DFT (PBE) gives monoclinic AlTaO4 (aluminum tantalate) (space group Cm, no. 8) (Cm ordering, 50% unlike pairs) (remark: doubtful: it includes the strain energy of another functional's geometry) an energy relative to the Cmc21 order of -25.98 meV/atom.